DFT results

ordered SrHf0.5Ti0.5O3 in Pmm2, orthorhombic, +3% biaxial strain in the (010) plane, other dimensions held
functional: r²SCAN
remark: doubtful
CBM effective mass: 1.75 m_e

Ge3SiO8 in C2/m, -2.4% uniaxial strain along [001]
functional: GGA-PBEsol
CBM effective mass: 0.28 m_e